Calculated properties

Formula; Symmetry; Theory; Vibrationally corrected r²SCAN volume at room temperature [Å^3/atom]
Ag2ZnBr4; Fd-3m; r2SCAN+rVV10, at 300 K with vibrations; 26.37